Task: estimate the ωB97M-V//r2SCAN+rVV10 result for the etch step (*O)2Si(OH)2 + HF(g) + NH3(g) → (*O)2SiF(OH) + H2O(g) + NH3(g) (HF replacing OH, with NH3 as the proton's relay) on SiO2(0001) (α-quartz) with a surface hydroxyl density of 9.7 nm⁻² in the form of geminal silanols (1.44 nm² supercell) (remark: r2SCAN+rVV10 missed its lab check on barriers; a barrierless path may exist; a higher saddle may lie on the way; the saddle covers only a later part of the step; the saddle may be that of another motion).
Answer: energy barrier from the adsorbed state 0.72 eV, TS energy relative to separated reactants -0.43 eV and largest cumulative energy rise from any state to a later one on the reaction and desorption pathway 1.06 eV

Task: estimate the rev-vdW-DF2//r2SCAN+rVV10 result for the reaction Si3H8(g) → Si3H7* + H* (dissociative adsorption) at neighbouring atoms of two dimers in one row (bare Si and bare Si) on H-terminated Si(001)-(2×1) except at the reaction site (2.36 nm² supercell) (remark: r2SCAN+rVV10 missed its lab check on barriers).
Answer: energy barrier measured from the adsorbed state 0.11 eV, transition state energy with respect to the isolated reactants -0.66 eV, reverse barrier height E_b,rev 2.01 eV and overall activation energy, largest rise from any state to a later one 0.11 eV

Task: estimate the HSE06-D3(BJ)//r2SCAN+rVV10 with a CCSD(T) cluster correction result for the etch step (*N)SiF3 + HF(g) + H2O(g) → *NH + H2O(g) + SiF4(g) (HF breaking the last Si-N back bond, with H2O as the proton's relay; once the site has reacted with 2 HF) on β-Si3N4(0001) with a mixed termination of 6.0 OH nm⁻² and 6.0 NH nm⁻² (cell area 1.50 nm²) (remark: r2SCAN+rVV10 missed its lab check on barriers; the adsorbed state has already changed a bond; the reference surface relaxed to a lower form; the surface is metastable, as it has a lower form).
Answer: activation energy E_a with respect to the adsorbed reactant state 1.67 eV

Q: What does rev-vdW-DF2//r2SCAN+rVV10 give for the etch step (*Ge)GeCl3 + HF(g) + H2O(g) → *GeH + GeCl3F(g) + H2O(g) (HF breaking the last Ge-Ge back bond, with H2O as the proton's relay) on H-covered Ge(111) with one adatom bound to each topmost Ge (cell area 1.25 nm²) (remark: r2SCAN+rVV10 missed its lab check on barriers)?
A: The activation energy E_a with respect to the adsorbed reactant state is 2.35 eV, the barrier height relative to the separated reactants is 1.50 eV and the E_a,rev (from adsorbed products) is 1.34 eV.